First-principles data

Formula	Space group	Method	Electron effective mass m* [m_e]
Cl6 Na2 Pb1 Sr1	R3, No. 146	mBJ	2.67